Computed values

When tetragonal WO3(101) surface (P4/nmm, tetragonal) (terminated by half a layer of O over O) is calculated with DFT (r2SCAN), the γ_surf is 0.5 J m⁻².
We ran DFT (r2SCAN) on the (11-1) surface of PdAu2F8 (P21/c) (ending in half a plane of F over F (out of AuF), Au (out of AuF), half a plane of F and F) and found that its γ_surf is 0.3 J m⁻².
When triclinic C16H12CdN10S2(011) surface (P-1, triclinic) (terminated by H over CH) is calculated with r2SCAN+rVV10, the γ_surf is 0.2 J m⁻².
When stannite-type CuZn2GaSe4(001) surface (terminated by half a layer of Zn over 2 Se) is calculated with DFT (r2SCAN), the γ_surf is 0.6 J m⁻².
When orthorhombic Na2Zn2Si2O7(100) surface (Ama2, orthorhombic) (terminated by half a layer of Na over O) is calculated with DFT (r2SCAN), the γ_surf is 0.7 J m⁻².
We ran r2SCAN+U on the (20-1) surface of Sr2CrMoO6 (C2/m) (ending in half a plane of Cr over 2 O) and found that its γ_surf is 1.5 J m⁻².
We ran DFT (r2SCAN) on the (101) surface of LaAl4 (I4/mmm) (ending in half a plane of La over Al) and found that its γ_surf is 1.0 J m⁻².
When double perovskite Ca3TeO6(10-1) surface (terminated by O over O, O and Ca) is calculated with DFT (r2SCAN), the γ_surf is 1.4 J m⁻².
We ran r2SCAN+rVV10 on the (20-1) surface of Sc5Se8 (C2/m) (ending in half a plane of Sc over 3 Se) and found that its γ_surf is 0.6 J m⁻².
We ran DFT (r2SCAN) on the (100) surface of Ti2MnGa (P4/mmm) (ending in half a plane of Ti over MnGa) and found that its γ_surf is 2.6 J m⁻².
We ran r2SCAN+U on the (121) surface of VO (Pmmn) (ending in VO over VO) and found that its γ_surf is 2.0 J m⁻².
When Heusler Pd2HfSn(111) surface (terminated by half a layer of Sn over Pd) is calculated with DFT (r2SCAN), the γ_surf is 1.4 J m⁻².
When hexagonal Ba5As3(0001) surface (P63/mcm, hexagonal) (terminated by half a layer of Ba over Ba3As3) is calculated with r2SCAN+rVV10, the γ_surf is 0.6 J m⁻².
When a (101)-oriented surface of zavaritskite (BiOF) (P4/nmm, tetragonal) (terminated by F over O) is calculated with DFT (r2SCAN), the γ_surf is 0.6 J m⁻².
When scheelite-type SrMoO4(101) surface (I41/a, tetragonal) (terminated by O over O, Mo and O) is calculated with DFT (r2SCAN), the γ_surf is 0.8 J m⁻².
We ran r2SCAN+rVV10 on monoclinic BiSn3Se6(001) surface (P21/m, monoclinic) (terminated by Se over Bi) and found that its γ_surf is 0.4 J m⁻².